Computed values

PBEsol run on monoclinic palladium(II) selenate (C2/c) finished: ⟨d⟩ from the Se site to its 4 NNs = 1.682 Å
PET-OMAD-S (machine-learned potential) run on baddeleyite-type hafnium dioxide finished: average lattice thermal conductivity at 300 K = 11.46 W m⁻¹ K⁻¹, orientation-averaged phonon thermal conductivity at 300 K for isotopically pure material = 11.51 W m⁻¹ K⁻¹; vs experiment: thermal conductivity 1.67 W/(m K) (monoclinic, 311 K)
PBEsol run on SrAg3Ga (I4mm) finished: formation enthalpy = -0.22 eV/atom
PBEsol run on tetragonal Ti2Cu3Ga (P4/mmm) finished: formation enthalpy = -0.10 eV/atom
HSE06 run on tetragonal YScSe2 (P4/mmm) finished: electronic density of states near the Fermi level (within about 0.2 eV) = 0.479 states/eV per atom, mean Fermi speed = 7.716 10⁵ m/s, G_H = 35.07 GPa, E_VRH = 92.66 GPa, single-crystal elastic constant C11 = 132.5 GPa, single-crystal elastic constant C12 = 100.8 GPa
r2SCAN run on monoclinic CGeSi (C2/m) finished: average volume per atom = 14.3 Å³ per atom
PET-OMat-S (machine-learned potential) run on Sr4PtPd (C2/m) finished: G_H = 8.59 GPa, E_VRH = 21.98 GPa, Poisson's ratio (Voigt–Reuss–Hill average) = 0.279, longitudinal sound velocity v_l (polycrystalline) = 2.494 km/s, speed of sound (shear waves, polycrystal) = 1.380 km/s, Debye temperature from elastic constants = 133.9 K
revPBE0 run on monoclinic ordered Zn0.5Cd0.5Te (Cm) finished: maximum phonon frequency at Γ (simulation cell) = 167.8 cm⁻¹
PBEsol run on hexagonal molybdenum trisulphide (P63) finished: average volume per atom = 20.0 Å³ per atom
LDA (VWN) run on L10 PdCd finished: electronic density of states near the Fermi level (within about 0.2 eV) = 0.265 states/eV per atom, mean Fermi speed = 10.41 10⁵ m/s, Drude ħω_p (rms average over x, y and z) = 6.962 eV, free-carrier plasma energy in the ab plane = 6.111 eV, Drude plasma energy ħω_p along the c axis = 8.410 eV, bulk resistivity × MFP, directional mean = 11.78 10⁻¹⁶ Ω m²
PBEsol run on tetragonal LiAgGa2S4 (I-42m) finished: one-third of the trace of the high-frequency dielectric tensor = 6.092, zero-frequency electronic refractive index (directional average) = 2.468
r²SCAN+SOC run on tetragonal Rb2SrIn (P4/mmm) finished: formation enthalpy = 0.14 eV/atom
PBE0 run on trigonal Li2BaCaSb2 (P-3m1) finished: calculated electronic band gap = 1.46 eV
HSE12s run on orthorhombic Y2NiP (Amm2) finished: calculated electronic band gap = 0.00 eV
PBEsol run on hexagonal AlZrSiN (P63mc) (remark: without LO-TO splitting) finished: maximum zone-center phonon frequency (no LO-TO splitting) = 516 cm⁻¹
PBEsol0 run on cubic Ba2ZrPbO6 (Fm-3m), +0.5% strain applied along the [111] axis finished: calculated electronic band gap = 4.52 eV
PBEsol+DMFT run on tetragonal AgMn2GaTe4 (I-42m) finished: calculated electronic band gap = 1.28 eV
PET-OMAD-S (machine-learned potential) run on Na2InAlSeS3 (P1) finished: speed of sound (shear waves, polycrystal) = 1.683 km/s, Debye temperature from elastic constants = 193.0 K
PBEsol run on orthorhombic P2SSe2 (Immm) finished: G_H = 41.74 GPa, E_VRH = 104.3 GPa, maximum phonon frequency at Γ (simulation cell) = 330.1 cm⁻¹, Poisson's ratio (Voigt–Reuss–Hill average) = 0.249, longitudinal sound velocity v_l (polycrystalline) = 5.283 km/s, speed of sound (shear waves, polycrystal) = 3.054 km/s
HSE06 run on tetragonal FePtAgNi5 (P4/mmm) finished: electronic density of states near the Fermi level (within about 0.2 eV) = 0.307 states/eV per atom, degree of spin polarisation around E_F = -40.62 %, maximum local spin moment = 3.513 μB
r2SCAN run on monoclinic Y4AsP2Se (P2/m), +1.5% equibiaxial strain in (001) finished: average volume per atom = 24.0 Å³ per atom
HSE12 run on cubic nickel (Pm-3n) (remark: doubtful: the result may have an error that comes from the set-up or the analysis) finished: softest optical mode frequency at q = 0 (negative if unstable) = 77.27 cm⁻¹
PBEsol run on Ga2SbBi (I-42d) finished: G_H = 25.23 GPa, E_VRH = 64.07 GPa, single-crystal elastic constant C11 = 69.80 GPa, single-crystal elastic constant C12 = 34.36 GPa, single-crystal elastic constant C13 = 34.69 GPa, single-crystal elastic constant C33 = 70.32 GPa
LDA run on tetragonal WCo (P4/mmm) finished: average volume per atom = 12.4 Å³ per atom
r2SCAN run on monoclinic Na2HgSnSSe3 (Cm) finished: calculated electronic band gap = 1.04 eV
r²SCAN+SOC run on orthorhombic YRhIn2 (Cmcm), -0.8% equibiaxial strain in (100) finished: electronic density of states near the Fermi level (within about 0.2 eV) = 0.505 states/eV per atom, E_strained − E_unstrained = 0.947 meV atom⁻¹, mean in-plane stress (negative in compression) = -0.890 GPa
PBEsol run on cubic Na2AuCl (Fm-3m) finished: incompressibility = 26 GPa
rVV10 run on orthorhombic W3NbC4 (Cmm2) finished: formation enthalpy = -0.13 eV/atom
PBEsol run on rhombohedral CsRb2Au3Sb2 (R-3m) finished: average volume per atom = 32.7 Å³ per atom
LDA run on tetragonal ordered In0.5Al0.5Bi (P-4m2) finished: softest optical mode frequency at q = 0 (negative if unstable) = 24.33 cm⁻¹
PBEsol run on rhombohedral CsAcSe2 (R-3m) finished: maximum phonon frequency at Γ (simulation cell) = 143.6 cm⁻¹
r2SCAN run on monoclinic Pb2CaSnTe4 (P2/m) finished: average volume per atom = 33.8 Å³ per atom